Calculated properties

- SnZnO2 (tin zinc oxide) (space group P3m1, #156), at 12 GPa: r2SCAN meta-GGA near-Fermi-level density of states (DOS, window half-width ≈ 0.2 eV) 0.154 states/eV per atom, avg. Fermi velocity v_F 4.706 10⁵ m/s, relative enthalpy ΔH vs. the R-3m polymorph -48.68 meV atom⁻¹
- AuScO2 (space group P4/mmm), on the lattice of AuAlO2: DFT-LDA near-Fermi-level density of states (DOS, window half-width ≈ 0.2 eV) 0.651 states/eV per atom, avg. Fermi velocity v_F 2.340 10⁵ m/s
- 4H-silver (space group P63/mmc, #194), +1.5% shear strain between [0001] and [11-20]: PBE+D3(BJ) (remark: doubtful: the differences between the cells may be largely numerical noise or rounding) near-Fermi-level density of states (DOS, window half-width ≈ 0.2 eV) 0.276 states/eV per atom
- Ti3Co3Ge2Si (space group P-62m), -4.5% biaxial strain in the (0001) plane: DFT-LDA near-Fermi-level density of states (DOS, window half-width ≈ 0.2 eV) 0.586 states/eV per atom, maximum atom-resolved spin moment 0.000 μB
- CrVTe4 (chromium vanadium telluride) (space group P2/m, #10), +5.4% shear strain between [010] and [001]: vdW-DF-cx near-Fermi-level density of states (DOS, window half-width ≈ 0.2 eV) 0.739 states/eV per atom, spin polarization near E_F 67.93 %, maximum atom-resolved spin moment 2.727 μB, elastic strain energy 5.603 meV atom⁻¹, shear stress 1.294 GPa
- VPt2Se4Te2 (space group P-3m1, #164), at 6 GPa: PBE+D3(BJ) near-Fermi-level density of states (DOS, window half-width ≈ 0.2 eV) 0.460 states/eV per atom, spin polarization near E_F 66.84 %, maximum atom-resolved spin moment 1.651 μB
- NaPb3 intermetallic (space group Pm-3m, #221): DFT-LDA near-Fermi-level density of states (DOS, window half-width ≈ 0.2 eV) 0.483 states/eV per atom
- PtNi2Cu4 intermetallic (space group R3m, #160), +1% uniaxial strain along [0001]: DFT (PBE) near-Fermi-level density of states (DOS, window half-width ≈ 0.2 eV) 0.666 states/eV per atom, elastic strain energy 0.852 meV atom⁻¹, tension-positive uniaxial stress 2.334 GPa
- Ni3Cu3InSn intermetallic (space group Pmm2, #25), on the lattice of Ni3Au3InSn: r2SCAN meta-GGA near-Fermi-level density of states (DOS, window half-width ≈ 0.2 eV) 0.742 states/eV per atom, spin polarization near E_F -34.47 %, maximum atom-resolved spin moment 0.608 μB
- ruthenium dioxide (space group P42/mnm, #136): WC near-Fermi-level density of states (DOS, window half-width ≈ 0.2 eV) 0.573 states/eV per atom
- TaWS2Se2 (space group P-6m2, #187): DFT-LDA near-Fermi-level density of states (DOS, window half-width ≈ 0.2 eV) 0.462 states/eV per atom
- Zr2Ag intermetallic (space group I4/mmm, #139), +2% uniaxial strain along [100], other dimensions held: DFT (PBE) near-Fermi-level density of states (DOS, window half-width ≈ 0.2 eV) 0.617 states/eV per atom, avg. Fermi velocity v_F 4.005 10⁵ m/s, elastic strain energy 3.771 meV atom⁻¹, tension-positive uniaxial stress 2.921 GPa